First-principles data

BN [F-43m, No. 216], point defect Nᵢ, charge +1, spin 1, about D2d symmetry, nucleus: B with 4 N at 1.55 to 1.59 Å, 2.87 Å from the atom with the most spin, mean of 8 alike
functional: PBEsol on HSE06 geometries
isotropic ¹¹B hyperfine coupling constant: 0.29 MHz
¹¹B anisotropic hyperfine constant b (A∥ = a + 2b): 0.71 MHz
¹¹B quadrupolar coupling constant CQ: -0.27 MHz
net unpaired spin inside the atomic Voronoi polyhedron: 0.000 electrons

surface reaction cyclo[CH(O)CHCHCHCHCH](ads) → cyclo[CCHCH(O)CHCHCH](ads) + H(ads) on Rh(211)
functional: RPBE//rev-vdW-DF2
remark: not checked against measurements
reaction energy with each species adsorbed separately: 0.64 eV